DFT results

Formula & Case & Theory & Remark & Result \\
\hline
ferroelectric o-phase (Pca21) Hf$_{0.5}$Zr$_{0.5}$O$_{2}$ (001) layer between two grounded W (110) contacts & 8 cation planes, ordered alloy, coherently strained bcc W, abrupt single-domain, P (vs cubic fluorite) from bottom to top, O_i between cation planes 3 and 4 from the bottom, 1 per 79 Å², neutral cell & r2SCAN+rVV10 & not checked against measurements & incorporation energy of the added O relative to O$_{2}$ at 0 K, uncorrected 1.39 eV; net electrons gained by the bottom electrode's host atoms from the defect (QTAIM) -0.02; net electrons gained by the top electrode's host atoms from the defect (QTAIM) -0.03; Bader charge of the added O -0.72 e \\
a shorted capacitor of polar (Pca21) Hf0.5Zr0.5O2 (001) between Mo(110) electrodes & 8 cation planes thick, ordered alloy, bcc Mo strained to fit the film, abrupt single-domain model, polarization counted from cubic fluorite, polarized from bottom to top, with one added O atom between cation planes 7 and 8 from the bottom, one per 79 Å², neutral cell & PBEsol with a finer k-mesh on r2SCAN+rVV10 geometries & not checked against measurements; the defect may be spread over several sites & incorporation energy of the added O relative to O$_{2}$ at 0 K, uncorrected -3.00 eV \\